Calculated properties

1. AlN (wurtzite), Sc content 16.7% of cation sites, (0001) film at +1% biaxial strain, one quasi-random Al40Sc8N48 cell: DFT (PBEsol) (remark: not checked against measurements) longitudinal sound speed along c at open circuit 9.31 km/s
2. isolated Ru⁰–Pb⁰ atom pair, lowest electronic state found, head-on collision, by centre-of-mass energy: scalar-relativistic ωB97M-V (remark: not checked against measurements) distance of closest approach (at 300 eV) 1.000 Å, distance of closest approach (at 1000 eV) 0.750 Å, distance of closest approach (at 3000 eV) 0.550 Å
3. BNB* → BN* + B* on Mo(321): r²SCAN+rVV10//rev-vdW-DF2 (remark: the same calculation in rev-vdW-DF2 missed its lab check; a lower path, on which other bonds change too, may exist) activation barrier from the adsorbed reactant 0.56 eV
4. otherwise clean Ge(001)-2×1, reaction Cl* + H* → HCl(g) (recombinative desorption) at the two atoms of one dimer (Ge-Cl and Si-H), 2.56 nm² cell: RPBE//r²SCAN+rVV10 (remark: r2SCAN+rVV10 missed its lab check on barriers; the saddle may be that of another motion) activation barrier 1.83 eV, reverse barrier (from an intermediate) 1.13 eV, overall barrier (largest rise from any state to a later one, desorption included) 1.83 eV
5. SiC (F-43m, cubic), Frank partial at the edge of an interstitial-type faulted loop, Burgers vector 1/3⟨111⟩, line along ⟨110⟩, fault plane (111), lowest core structure found, dipole array with cores 15 Å apart: r2SCAN meta-GGA (remark: not checked against measurements) prelogarithmic elastic factor 0.790 eV/Å, excess volume per unit length (mean of the C and Si cores) 2.0 Å³/Å
6. dissociative electron ionisation of an isolated InO<sub>2</sub> molecule giving neutral InO, O⁺ and 2 outgoing electrons: PBE0-D3(BJ)//ωB97X-D3(BJ) (remark: not checked against measurements) thermochemical threshold energy at 0 K 16.15 eV
7. amorphous SiO<sub>2</sub> surface with an OH density of 4.1 nm⁻², reaction O-Si(SiCl3)Cl2* + H2O → O-Si(SiCl3)Cl(OH)* + HCl (co-reactant's ligand exchange; following O-H* + Si2Cl6 → O-Si(SiCl3)Cl2* + HCl; the grafted Si is bonded to one O of the surface; SiCl3 = trichlorosilyl), 1.45 nm² cell: transition-state theory on ωB97M-V//r²SCAN+rVV10 with a CCSD(T) cluster correction (remark: r2SCAN+rVV10 missed its lab check on barriers; a higher saddle may lie on the way; one patch of a glass that a learned potential made) log10 of the rate constant of crossing the barrier in s⁻¹ (from the adsorbed state, 300 °C) 5.0, log10 of the rate constant of crossing the barrier in s⁻¹ (from the adsorbed state, 400 °C) 5.9
8. amorphous InGaZnO4, O atom (bonded to 3 In; to 2 In and 1 Zn without the defect; 2.23 Å from the defect) at an O vacancy holding one H (charge +1; as H on metal; the missing O was bonded to 3 In; nearest metals In at 2.0 Å, In at 2.1 Å, In at 2.3 Å, Zn at 3.1 Å and In at 3.1 Å): LAK on r²SCAN geometries (remark: such values missed their lab check; a learned potential made the glass) quadrupole coupling C_Q of ¹⁷O 5.02 MHz